DFT results

Pb₆S₅Se in P3̄m1; HSEsol; calculated smallest valence-to-conduction band gap at the same k-point 0.658 eV
GaInP₂ in Cm, under biaxial strain of -0.5% in the (001) plane; GGA-PBE; calculated smallest valence-to-conduction band gap at the same k-point 1.176 eV [experimental value: unstrained Ga0.5In0.5P (alloy, F-43m): band gap = 1.9 eV (298 K, direct, random alloy (disordered Ga/In))]